Calculated properties

Task: estimate the HSE06 result for the magnesium–oxygen complex (MgB–ON) in hexagonal boron nitride (at the measured lattice, charge +1, spin 1/2, about Cs symmetry, nucleus: Mg with 1 O at 1.95 Å and 3 N at 1.95 to 2.12 Å, part of the defect, 1.95 Å from the atom with the most spin).
Answer: ²⁵Mg nuclear quadrupole coupling constant -11.8 MHz, η 0.51, spin-up minus spin-down electron count in the atom's Voronoi cell -0.001 electrons, PAW-sphere s spin population of the atom -0.004 electrons and N<sub>d</sub>↑ − N<sub>d</sub>↓ in the atom's PAW sphere 0.004 electrons

Q: What does CCSD(T)//ωB97X-D3(BJ) give for the gas-phase ligand exchange InF3 + SiH2I2 → InF2I + SiH2FI (remark: not checked against measurements)?
A: The molar reaction enthalpy Δ<sub>r</sub>H at T = 298 K is -152.3 kJ mol⁻¹.

Q: What does HSE06 ΔSCF on r2SCAN+rVV10 geometries give for an Al atom (in C2H6Al; bonded to 2 C, and to 2 O of the surface) of the adsorbed product of the step O-H* + AlMe3 → O-AlMe2* + CH4 on hydroxylated wurtzite ZnO(10-10) (OH_t 3.0 nm⁻², OH_br 3.0 nm⁻², H<sub>2</sub>O 3.0 nm⁻²) (at a coverage of 0.75/nm²) (remark: its lab check passed, but had no case like this; its calibration, in a metal, may not carry over; the product may have lower forms)?
A: The BE(Al 2p3/2) relative to E<sub>vac</sub> of the surface prior to adsorption (single-line experimental calibration) is 77.62 eV.

Q: What does DD-PBE0 give for a single absorbed water molecule (intact H₂O or 2 OH) in bulk amorphous In-Ga oxide, In:Ga = 1:5 (at a site beside a void where it rests at charge 0 as two hydroxyls, with O bonded to Ga at 1.92 Å, In at 2.15 Å, and O bonded to Ga at 1.95 Å, In at 2.18 Å) (remark: a learned potential made the glass; not checked against measurements, and a related check on crystals missed; one site in one model; includes a lasting rearrangement of the glass)?
A: The energy of the hydroxyl pair with respect to the undissociated molecule is -0.23 eV.

Q: What does rev-vdW-DF2 give for an ordered monolayer of the sulfonic acid C8H18O3S (R-SO3H → RSO3* + ½ H2, R = octyl) on bare Au(111) surface (surface density 4.58 molecules per nm², 1 in each cell) (remark: this kind of calculation missed its lab check; without the herringbone reconstruction)?
A: The monolayer thickness (top atom of the uncoated surface to top atom of the molecules, excluding H) is 11.3 Å.

Q: What does rev-vdW-DF2 give for CH<sub>3</sub>(ads) on O-precovered Mo(110) with an O areal density of 10.7 × 10^14 cm⁻² (surface cell area 1.12 nm²) (remark: this method missed its lab check on clean surfaces; the layer has a lower arrangement that the search missed)?
A: The adsorption energy ΔE<sub>ads</sub> (exothermic negative) is -2.38 eV.

Q: What does r2SCAN ΔSCF on r2SCAN+rVV10 geometries give for an O atom (bonded to Si of the surface; accepting an H bond from N) of reacted O3 (split into OH (with H from the slab, on Si), O (on Si) and O (on N)) on β-Si3N4(0001) with 6.0 Si-H and 6.0 NH per nm² (coverage 0.67 per nm²) (remark: not checked against measurements; other products may be lower; less sure, as electrons probably drifted into a level that the hole pulls down)?
A: The core-level shift of O 1s with respect to the O bonded to 2 O in gaseous O<sub>3</sub> is -14.00 eV and the core-hole screening contribution to the O 1s shift relative to O bonded to 2 O in the gas-phase O<sub>3</sub> molecule is -4.10 eV.

Q: What does r2SCAN with HSE06 band edges give for carbon at the indium position (CIn) in ordered In<sub>0.25</sub>Al<sub>0.75</sub>As (space group P-43m, #215) (ordered alloy, under the most favorable growth conditions for the defect, Δμ_C = 0 eV and Δμ_In = -0.78 eV relative to the elemental phases) (remark: not checked against measurements)?
A: The defect formation energy at the valence band maximum (q = +1) is 3.15 eV, the defect formation energy at the valence band maximum (q = 0) is 4.45 eV, the defect formation energy at the valence band maximum (q = -1) is 6.12 eV and the defect formation energy E^f for a mid-gap Fermi level is 4.23 eV.

Task: estimate the HSE06 on r2SCAN geometries result for an O atom (bonded to 1 In and 2 Ga at 1.88 to 2.10 Å) in a-In–Ga–Zn–O with cation ratio In:Ga:Zn = 3:2:1 (pristine structure from quench run 8) (remark: such values missed their lab check; a learned potential made the glass).
Answer: C_Q(¹⁷O) 4.27 MHz

Q: What does r2SCAN ΔSCF on r2SCAN+rVV10 geometries give for an N atom (in a molecule with no bond to the surface; bonded to 2 C and Hf; one of 4 alike) of intact adsorbed Hf(NEt2)4 on hydroxylated α-Al<sub>2</sub>O<sub>3</sub>(0001) slab carrying 15.3 bridging OH groups per square nanometer of surface (at a coverage of 0.73/nm²) (remark: not checked against measurements)?
A: The N 1s binding-energy shift relative to gas-phase Hf(NEt2)4 (N bonded to 2 C and Hf) is -0.65 eV, the initial-state part of the N 1s shift (relative to N bonded to 2 C and Hf in gaseous Hf(NEt2)4) is 0.08 eV and the final-state (screening) part of the N 1s shift (relative to N bonded to 2 C and Hf in gaseous Hf(NEt2)4) is -0.73 eV.

Q: What does PBE0-D3(BJ) on r2SCAN+rVV10 geometries give for the reaction S-S + CH3OH → S-OCH3 + H-S of one molecule with one S-S bond in GeS<sub>2</sub> in non-crystalline form (d(S–S) = 2.06 Å, site selected for a low-lying TS, attacked S (1 S + 1 Ge), leaving S (1 S + 1 Ge, at 100° to the bond)) (remark: not checked against measurements; a learned potential made the glass)?
A: The pre-reaction complex (PRC) formation energy from the free gas molecule and the empty glass host is -0.59 eV.

Task: estimate the r2SCAN+rVV10 result for B<sub>2</sub>H<sub>6</sub>/Si(100)-(2×1)-F (one F bonded to each dimer atom) (intact molecule, surface coverage 0.85 nm^-2).
Answer: shortest adsorbate-surface H(ads)···Si(surf) contact (non-bonded) 3.02 Å and largest change in boron-hydrogen bond length on adsorption 0.010 Å

Q: What does HISS give for a Ga vacancy near the interface of Al2O3 on Ga-terminated GaAs(001) (3.2 Å into the GaAs from interface 1, the upper cation-terminated (001) face of GaAs against Al2O3, at a site bonded to 4 As) (remark: one site in one model; a metastable level in HSE06; includes a wider rearrangement of the stack; not converged with the cell's size; the same calculation in HSE06 missed its lab check)?
A: The Fermi level position above the GaAs VBM where the stable charge state changes between 0 and -1 is 1.14 eV and the Fermi level position above the GaAs VBM where the stable charge state changes between -1 and -2 is 1.26 eV.

Q: What does G0W0@ωB97X-D3(BJ)//ωB97X-D3(BJ) give for gaseous HfEt (name: ethylhafnium) (remark: not checked against measurements)?
A: The electron binding energy of occupied level 7, numbered downward from the highest with degenerate levels taken together is 14.6 eV, the electron binding energy of occupied level 8, numbered downward from the highest with degenerate levels taken together is 15.2 eV, the electron binding energy of occupied level 9, numbered downward from the highest with degenerate levels taken together is 19.8 eV and the electron binding energy of occupied level 10, numbered downward from the highest with degenerate levels taken together is 23.7 eV.

Task: estimate the HISS result for V_Si near the interface of HfO<sub>2</sub> over SiO<sub>2</sub> on Si<sub>0.5</sub>Ge<sub>0.5</sub>(001) biaxially strained to Si (7.4 Å deep in Si<sub>0.5</sub>Ge<sub>0.5</sub>, measured from interface 1 (upper (001) face of Si<sub>0.5</sub>Ge<sub>0.5</sub> against SiO<sub>2</sub>), 4 Si neighbours) (remark: one site in one model; a metastable level in HSE06; a nearby site is lower; a lower state of another sort isn't counted; not converged with the cell's size; the same calculation in HSE06 missed its lab check).
Answer: Fermi level position above the Si<sub>0.5</sub>Ge<sub>0.5</sub> VBM where the stable charge state changes between 0 and -1 0.32 eV

Q: What does r2SCAN ΔSCF on r2SCAN+rVV10 geometries give for a surface Y atom (bonded to 5 O, and to O of the adsorbate; 1.0 Å below the adsorbate-free surface's top heavy atom; one of 3 alike) beside reacted HCOOH (split into CHO2 (on Y) and H (on O)) on adsorbate-free Y<sub>2</sub>O<sub>3</sub>(111) in the bixbyite structure (at a coverage of 0.52/nm²) (remark: its lab check passed, but had no case like this; other products may be lower; less sure for a transition metal in a compound)?
A: The Y 3d5/2 chemical shift referenced to the substrate's own Y 3d5/2 line is 0.31 eV, the initial-state component of the Y 3d5/2 binding energy shift with respect to the substrate line is 0.20 eV and the final-state (screening) contribution to the Y 3d5/2 binding energy shift from the substrate line is 0.11 eV.

Task: estimate the LAK on r2SCAN geometries result for GaN (P63mc) with Mn on 2.78% of the Ga sites (1.2×10²¹ cm⁻³) (periodic array of neutral dopants, at the undoped r2SCAN lattice, site symmetry 3m, no spin-orbit coupling) (remark: not checked against measurements).
Answer: calculated average position of the spin-majority impurity-derived gap band with respect to the valence band top 1.07 eV, calculated minimum energy E<sub>min</sub> of the impurity-derived majority-spin gap states (vs. VBM) 0.85 eV, calculated height of the majority-spin in-gap dopant band top above the VB edge 1.34 eV, majority-spin in-gap impurity band (IB) filling factor 67 %, Mn-projected weight of the in-gap impurity band (majority spin) 54 % and weight on the first coordination shell of Mn of the majority-spin impurity band (IB) within the bandgap 28 %

Q: What does PBEsol with a finer k-mesh on r2SCAN+rVV10 geometries give for a capacitor at V = 0 (film: wurtzite Al<sub>0.86</sub>B<sub>0.14</sub>N (0001), both electrodes: CoSi<sub>2</sub> (111) with Si termination) (8 cation planes, ordered alloy with zigzag chains of the minority cation, fluorite-type CoSi<sub>2</sub> strained to the film, abrupt single-domain model) (remark: the same calculation in HSE06 missed its lab check; the electrode is strained by up to 7.1%; an electrode reconstructed)?
A: The Schottky barrier for electrons Φ<sub>Bn</sub> (P away from the contact) is 2.31 eV, the E<sub>C</sub> − E<sub>F</sub> at the interface that the polarisation points towards is 2.55 eV, the hole Schottky barrier height with polarization pointing away from the interface is 2.17 eV and the p-type SBH (polarization into the interface) is 1.93 eV.

Task: estimate the DD-r2SCAN result for rhenium at the gallium position (ReGa) in CuAu-type In<sub>0.5</sub>Ga<sub>0.5</sub>As (ordered alloy, lowest-energy configuration for each charge state) (remark: not checked against measurements).
Answer: trap level E<sub>t</sub> − E<sub>v</sub> (1+/0) 0.45 eV, pressure coefficient of ε(+1/0) − E<sub>V</sub> -15 meV/GPa and ∂(E<sub>CBM</sub> − ε(+1/0))/∂P 114 meV/GPa

Task: estimate the r2SCAN result for P on Si's site next to a vacancy of Si in 4H-SiC (space group P63mc) (4H polytype, charge -3, Cs symmetry, local vibrational mode: the 3rd highest of 3 found about its light atoms, mostly of atoms other than the defect's P, in a phonon gap) (remark: its lab check passed, but had no case like this; the defect has a further local mode, which wasn't calculated).
Answer: harmonic wavenumber shift on replacing ¹²C with ¹³C at a neighboring site 1.85 Å from the defect P atom -15.7 cm-1

Task: estimate the r2SCAN+rVV10 result for the short-circuited Re/wz-Zn<sub>0.67</sub>Mg<sub>0.33</sub>O/Re heterostructure with all layers (0001)-oriented (8 cation layers, zigzag-chain ordered alloy, hcp Re lattice-matched to the film, monodomain, layer 1 at the interface at the tail of P) (remark: not checked against measurements; an interface reacted).
Answer: LDOS at E<sub>F</sub> (cation plane 7) 0.0076 per eV per cation and LDOS at E<sub>F</sub> (cation plane 8) 0.037 per eV per cation

Q: What does r2SCAN give for an H atom (neighbours In at 1.77 Å (which has 5 O), In at 1.89 Å (5 O); nearest O at 2.64 and 2.66 Å) at interstitial H (charge -1; as H on metal; nearest metals In at 1.8 Å, In at 1.9 Å, In at 3.0 Å, In at 3.5 Å and Zn at 3.6 Å) in amorphous In-Zn-O with In:Zn = 5:1 (remark: such values missed their lab check, which had only other elements; a learned potential made the glass; usually not the lowest form at this charge)?
A: The ²H C_Q is 0.086 MHz and the quadrupole asymmetry parameter η is 0.10.

Task: estimate the harmonic transition-state theory on optB88-vdW//rev-vdW-DF2 result for SiH<sub>2</sub>I<sub>2</sub>* → SiH<sub>2</sub>I* + I* on Si-terminated C54-TiSi<sub>2</sub>(111) with preadsorbed CH<sub>3</sub>CH(CH<sub>3</sub>)O at 4.4 nm⁻² (surface cell area 1.36 nm²) (remark: the same calculation in rev-vdW-DF2 missed its lab check on clean surfaces' barriers; the surface itself rearranges; the layer rearranges into a higher form than its reference, and a lower one may exist; the layer has a lower arrangement that the search missed; counts from the reactant's rearranged layer; the top may be too high, as its layer is in a higher form than the reactant's; the search may have missed a lower arrangement of the layer; getting through the layer probably has a higher barrier; no saddle, and the path may rise further).
Answer: log10 of the backward rate constant in site⁻¹ s⁻¹ at 300 °C and unit coverages 3.4

Q: What does r2SCAN-D4//ωB97X-D3(BJ) give for the gas-phase dissociation Zr(OMe)4(OMe2) → Zr(OMe)4 + Me2O (remark: not checked against measurements)?
A: The D_0 is 0.45 eV.